DFT results

CaTi(BO3)2 (#148); r2SCAN+rVV10; energy of formation -3.09 eV per atom
potassium iridium tin antimonide (KIr2SnSb) (#129); DFT-r2SCAN; energy of formation -0.25 eV per atom
Rb2NaPbAs2 (Ibam); DFT-r2SCAN; energy of formation -0.49 eV per atom
magnesium beryllium selenide (MgBe2Se3) (#9); r2SCAN+rVV10; energy of formation -1.06 eV per atom
rhenium manganese boride (ReMn3B4) (#6); DFT-r2SCAN; energy of formation -0.44 eV per atom
magnesium cadmium oxide (MgCdO2) (#123); DFT-r2SCAN; energy of formation -1.96 eV per atom
strontium iron oxide (Sr3Fe2O6) (#44); r2SCAN+U; energy of formation -2.47 eV per atom [experiment: Sr3Fe2O6 (I4/mmm): formation enthalpy = -684.6 kcal/mol (298 K)]
BaMoO3(SeO3) (#156); r2SCAN+U; energy of formation -2.03 eV per atom
nickel zinc nitride (Ni3ZnN) (#221); DFT-PBE; energy of formation -0.13 eV per atom
lithium rhodium oxide (Li3Rh3O8) (#166); DFT-r2SCAN; energy of formation -1.29 eV per atom
potassium aluminum germanide (KAl2Ge2) (#62); DFT-r2SCAN; energy of formation -0.15 eV per atom
rubidium strontium iridium oxide (Rb2Sr2Ir2O9) (#187); DFT-r2SCAN; energy of formation -1.68 eV per atom
Sr2MnIF5 (#71); DFT-HSE06; energy of formation -3.30 eV per atom
intermetallic CsMnPt2 (#122); DFT-PBE; energy of formation 0.45 eV per atom
gold thallium sulfide (AuTl5S2) (#140); DFT-r2SCAN; energy of formation -0.28 eV per atom
gallium chromium oxide (GaCrO3) (#148); r2SCAN+U; energy of formation -2.26 eV per atom
Zr5Sn2Te3S9 (#6), without spin polarization; r2SCAN+rVV10; energy of formation -1.35 eV per atom
FeHf2O5 (Cmcm); DFT-PBE; energy of formation -2.75 eV per atom
manganese technetium oxide (MnTcO3) (#2); r2SCAN+U+rVV10; energy of formation -1.84 eV per atom
rubidium copper vanadium oxide (RbCu3V4O12) (#204); DFT-r2SCAN; energy of formation -1.94 eV per atom
VSiF6 (P-31c); r2SCAN+U; energy of formation -3.27 eV per atom
yttrium aluminum fluoride (YAlF6) (#74); DFT-r2SCAN; energy of formation -4.10 eV per atom
copper manganese fluoride (CuMnF4) (#12); DFT-r2SCAN; energy of formation -2.38 eV per atom
intermetallic CeNiZn (#189); DFT-r2SCAN; energy of formation -0.37 eV per atom
neodymium iron nickel boride (Nd5Fe4Ni15B6) (#191); DFT-r2SCAN; energy of formation -0.31 eV per atom
Re3BC (#164); DFT-r2SCAN; energy of formation -0.20 eV per atom
HfMnPt2 (I4/mmm); DFT-r2SCAN; energy of formation -0.94 eV per atom
LiNbO3-type lead nickelate; r2SCAN+U; energy of formation -1.15 eV per atom
lanthanum magnesium vanadium oxide (La2MgVO6) (#148); r2SCAN+U; energy of formation -3.36 eV per atom
lithium cobalt iron oxide (LiCoFeO3) (#12); r2SCAN+U; energy of formation -1.70 eV per atom
lead titanium technetium oxide (Pb2TiTcO6) (#38); r2SCAN+U; energy of formation -2.06 eV per atom
Pb2MgO2Cl2 (I4/mmm); DFT-HSE06; energy of formation -1.55 eV per atom